Simulation summary

Calculations on rhombohedral BaFe₃(CO₃)₄ [R3] with r2SCAN+U yield a total magnetic moment per atom of 0.00 Bohr magnetons per atom. Calculations on monoclinic K₃LaPu₂S₆ [C2/m] with r2SCAN+rVV10 yield a total magnetic moment per atom of 0.83 Bohr magnetons per atom. Calculations on orthorhombic Zr₄CN [Imma] with DFT (r2SCAN) yield a total magnetic moment per atom of 0.07 Bohr magnetons per atom. Calculations on Yb(NO3)3 [P21/c] with r2SCAN+rVV10 yield a total magnetic moment per atom of 0.00 Bohr magnetons per atom. With DFT (r2SCAN), we obtain for Cs2CuF4 [I4/mmm] a total magnetic moment per atom of 0.14 Bohr magnetons per atom. With r2SCAN+U, we obtain for KV4O10 [Cmcm] a total magnetic moment per atom of 0.07 Bohr magnetons per atom. With r2SCAN+rVV10, we obtain for triclinic PuSe₂I₂ [P-1] a total magnetic moment per atom of 0.00 Bohr magnetons per atom. Calculations on tetragonal HgFe₂S₂ [I4/mmm] with r2SCAN+rVV10 yield a total magnetic moment per atom of 0.00 Bohr magnetons per atom. With r2SCAN+rVV10, we obtain for triclinic Li₂BaTcCl₈ [P-1] a total magnetic moment per atom of 0.00 Bohr magnetons per atom. Calculations on trigonal RbNiRuCl₆ [P312] with r2SCAN+U+rVV10 yield a total magnetic moment per atom of 0.00 Bohr magnetons per atom. With DFT (r2SCAN), we obtain for tetragonal Sr₆CaMg [I4/mmm] a total magnetic moment per atom of 0.21 Bohr magnetons per atom. With r2SCAN+U+rVV10, we obtain for monoclinic BiCrCl₆ [C2] a total magnetic moment per atom of 0.00 Bohr magnetons per atom.